{"formula": "heavily magnesium-doped BAs (F-43m, 2.3×10²¹ dopant atoms/cm³ on 6.25% of the boron sites)", "case": "periodic neutral impurities, r2SCAN lattice of the undoped host, spin-orbit coupling neglected", "xc": "LAK on r²SCAN geometries", "remark": "the same calculation in HSE06 missed its lab check; the mass is rough, as the band is strongly mixed", "m*_opt (holes) [m_0]": 0.447, "Drude plasma frequency [eV]": 2.65}
{"formula": "heavily carbon-doped BP (F-43m, 2.7×10²¹ dopant atoms/cm³ on 6.25% of the phosphorus sites)", "case": "periodic neutral impurities, r2SCAN lattice of the undoped host, spin-orbit coupling neglected", "xc": "HSE06 on r²SCAN geometries", "remark": "this method missed its lab check", "m*_opt (holes) [m_0]": 0.435, "Drude plasma frequency [eV]": 2.91}
{"formula": "AlSb (F-43m) with Cd on 6.25% of the Al sites (1.1×10²¹ cm⁻³)", "case": "periodic array of neutral dopants, at the undoped r2SCAN+rVV10 lattice, no spin-orbit coupling", "xc": "TASK on r²SCAN geometries", "remark": "the same calculation in HSE06 missed its lab check", "m*_opt (holes) [m_0]": 0.446, "Drude plasma frequency [eV]": 1.82}
{"formula": "bulk AlP (F-43m) in which 1.56% of the aluminum sites are occupied by zinc (impurity density 3.8×10²⁰ cm⁻³)", "case": "periodic neutral impurities, r2SCAN lattice of the undoped host, spin-orbit coupling neglected", "xc": "r2SCAN", "remark": "the same calculation in HSE06 missed its lab check", "m*_opt (holes) [m_0]": 0.704, "Drude plasma frequency [eV]": 0.863}
{"formula": "AlAs (F-43m) with Zn on 1.56% of the Al sites (3.4×10²⁰ cm⁻³)", "case": "periodic array of neutral dopants, at the undoped r2SCAN lattice, no spin-orbit coupling", "xc": "TASK on r²SCAN geometries", "remark": "the same calculation in HSE06 missed its lab check", "m*_opt (holes) [m_0]": 0.592, "Drude plasma frequency [eV]": 0.892}